Calculations on CaPdN [P42/mmc] with DFT-r2SCAN yield a ħω_p (intraband, unscreened) of 4.42 eV, a smallest eigenvalue of the unscreened plasma frequency tensor of 1.23 eV, a first (lowest) plasmon energy of 10.66 eV, a solar-weighted absorptance of an optically thick sample of 52 %, a luminous transmittance T_lum for a 10 nm thin film of 62 % and an energy width ΔE of the hyperbolic window of 0.77 eV.
With DFT-r2SCAN, we obtain for Mg5Ag4In [No. 123] a ħω_p (intraband, unscreened) of 7.41 eV, a smallest eigenvalue of the unscreened plasma frequency tensor of 6.69 eV, a first (lowest) plasmon energy of 8.87 eV, a quasi-static Q_LSPR (−ε1/ε2) at 633 nm of 1.5, a solar-weighted absorptance of an optically thick sample of 16 % and a luminous transmittance T_lum for a 10 nm thin film of 23 %.
Calculations on ScZr5Al2 [No. 55] with DFT-r2SCAN yield a ħω_p (intraband, unscreened) of 2.56 eV, a smallest eigenvalue of the unscreened plasma frequency tensor of 2.39 eV, a first (lowest) plasmon energy of 15.77 eV, a quasi-static Q_LSPR (−ε1/ε2) at 633 nm of 0.15, a solar-weighted absorptance of an optically thick sample of 38 % and a luminous transmittance T_lum for a 10 nm thin film of 20 %.
With DFT-r2SCAN, we obtain for Ti6Sn2Si [No. 189] a ħω_p (intraband, unscreened) of 2.35 eV, a smallest eigenvalue of the unscreened plasma frequency tensor of 1.41 eV, a first (lowest) plasmon energy of 16.96 eV, a quasi-static Q_LSPR (−ε1/ε2) at 633 nm of 0.03, a solar-weighted absorptance of an optically thick sample of 45 % and a luminous transmittance T_lum for a 10 nm thin film of 30 %.